Calculated properties

PBEsol run on RuRh (11-20) in R-3m, No. 166, 8.0 Å thick layer finished: average DOS within approximately ±0.2 eV of the Fermi level = 1.439 states/eV per atom
PBE run on HfTi2N3 (10-10) in P-3m1, No. 164, 8.0 Å thick layer finished: average DOS within approximately ±0.2 eV of the Fermi level = 0.508 states/eV per atom
PBEsol run on ZrS, thin film exposing the (110) face, ~8 Å thick, outermost S replaced by P finished: average DOS within approximately ±0.2 eV of the Fermi level = 0.551 states/eV per atom
LDA run on YAlGe (100) in Cmcm, No. 63, 6.1 Å thick layer finished: average DOS within approximately ±0.2 eV of the Fermi level = 0.475 states/eV per atom
LDA run on NiW, thin film exposing the (110) face, ~9 Å thick, outermost W replaced by Pt finished: average DOS within approximately ±0.2 eV of the Fermi level = 0.986 states/eV per atom
r2SCAN run on Mn2Fe2Co in C2/m, No. 12 finished: average DOS within approximately ±0.2 eV of the Fermi level = 0.855 states/eV per atom, degree of spin polarisation around EF = 49.13 %, maximum local spin moment = 2.540 μ_B
PW91 run on TaWGe2Si2, thin film exposing the (100) face, thickness: approx. 8 Å, indexing: ordered cell, substitution: C for outermost Ge finished: average DOS within approximately ±0.2 eV of the Fermi level = 0.524 states/eV per atom
PBEsol run on V3GeN in Cmcm, (110) surface, 11.5 Å film finished: average DOS within approximately ±0.2 eV of the Fermi level = 0.830 states/eV per atom
PBEsol run on CoAg2Cu in P4mm, No. 99 finished: average DOS within approximately ±0.2 eV of the Fermi level = 0.852 states/eV per atom, average Fermi velocity = 2.936 10⁵ m/s, degree of spin polarisation around EF = -70.88 %, maximum local spin moment = 1.727 μ_B
PBEsol run on NbRuCoAl in P4mm, No. 99 finished: average DOS within approximately ±0.2 eV of the Fermi level = 0.715 states/eV per atom, average Fermi velocity = 2.923 10⁵ m/s
PBE+SOC run on NaPb in P4/mmm, (110) surface, 11.9 Å film finished: average DOS within approximately ±0.2 eV of the Fermi level = 0.453 states/eV per atom
PBEsol run on CoPtGeSi in P21, (001) surface, 11.0 Å film finished: average DOS within approximately ±0.2 eV of the Fermi level = 0.432 states/eV per atom
r2SCAN run on W5Mo2 (100) in Fmmm, No. 69, 7.9 Å thick layer finished: average DOS within approximately ±0.2 eV of the Fermi level = 0.905 states/eV per atom
r2SCAN run on NiCu2 (100) in Immm, No. 71, 3.7 Å thick layer finished: average DOS within approximately ±0.2 eV of the Fermi level = 0.509 states/eV per atom, degree of spin polarisation around EF = -35.51 %, maximum local spin moment = 0.678 μ_B
PBEsol run on PtPdSi2 in Pmc21 finished: average DOS within approximately ±0.2 eV of the Fermi level = 0.275 states/eV per atom
RPBE run on ordered Co2Hf0.5Zr0.5Si2 (010) in C2/m, No. 12, 5.5 Å thick layer finished: average DOS within approximately ±0.2 eV of the Fermi level = 0.999 states/eV per atom